| Formula | Space group | Case | Method | Remark | Result |
|---|---|---|---|---|---|
| Sr2GeSe4 | P21 | - | hybrid DFT (HSE06) | - | ε$_{∞}$ 5.26; refractive index (RI) 2.29; n$_{max}$ − n$_{min}$ 0.038; reflectance in the transparent region below the gap 0.154; electronic contribution to the polarizability 27.8 Å³ per formula unit |
| Y$_{4}$Te$_{3}$S$_{4}$ | C2/m | hole transport | r²SCAN + spin-orbit coupling | - | maximum S²σ/τ at 300 K 14 ×10¹⁰ W/(m K² s); maximum S²σ/τ at 600 K 19 ×10¹⁰ W/(m K² s); maximum S²σ/τ at 900 K 19 ×10¹⁰ W/(m K² s) |
| BeS (beryllium monosulfide) | P6$_{3}$mc | - | DFT (r2SCAN) | signs depend on the cell's orientation | ionic contribution to the electro-optic coefficient r$_{33}$ 0.86 pm/V; ionic contribution to the electro-optic coefficient r$_{13}$ -0.40 pm/V; ionic contribution to the electro-optic coefficient r$_{51}$ -0.40 pm/V |
| Ba$_{4}$In$_{6}$O$_{13}$ | Iba2 | - | r²SCAN + spin-orbit coupling | The undoped crystal's own electrons and holes change the coefficient by 10 μV/K or more up to 10¹⁸ per cm³ at 900 K, and the second set's often at heavier doping and lower temperature too. Those values hang on the gap, and on giving electrons and holes the same relaxation time. r2SCAN usually makes a gap too narrow. HSE06 gives these bands a gap of 1.65 eV | intrinsic carrier density at 600 K 6.4e+15 cm^-3; intrinsic carrier density at 900 K 1.9e+17 cm^-3 |
| Y$_{3}$CuSiS$_{7}$ | P6$_{3}$ | absolute temperature 300 K | DFT (r2SCAN) | - | lattice thermal conductivity 2.2 W/mK; k$_{L}$ (no isotope scattering) 2.2 W/mK; polycrystalline lattice thermal conductivity (100 nm grain size) 1.6 W/mK; thermal diffusivity α (lattice only) 1.2 mm²/s; constant-volume heat capacity 1.83 MJ/(m³ K); heat-capacity-weighted anharmonic phonon linewidth as a percentage of frequency 1.6 |
| YBi(PO$_{4}$)$_{2}$ | I$\bar{4}$m2 | - | hybrid DFT (HSE06) | - | ε$_{∞}$ 3.40; refractive index (RI) 1.84; n$_{max}$ − n$_{min}$ 0.115; reflectance in the transparent region below the gap 0.088; electronic contribution to the polarizability 15.9 Å³ per formula unit |
| Bi$_{2}$NiGaO$_{6}$ | R3 | absolute temperature 600 K | r²SCAN+U | - | frequency ω at which the normalized cumulative κ$_{L}$ of 100 nm grains reaches 50% 52 cm⁻¹; frequency ω at which the normalized cumulative κ$_{L}$ of 100 nm grains reaches 90% 187 cm⁻¹ |
| A15 Mo$_{3}$Ge | - | - | DFT (r2SCAN) | - | orientation-averaged linear CTE (100 K) 3.7 ×10⁻⁶ K⁻¹; orientation-averaged linear CTE (200 K) 5.8 ×10⁻⁶ K⁻¹; orientation-averaged linear CTE (300 K) 6.4 ×10⁻⁶ K⁻¹; orientation-averaged linear CTE (400 K) 6.7 ×10⁻⁶ K⁻¹; orientation-averaged linear CTE (500 K) 6.8 ×10⁻⁶ K⁻¹; orientation-averaged linear CTE (700 K) 6.9 ×10⁻⁶ K⁻¹ |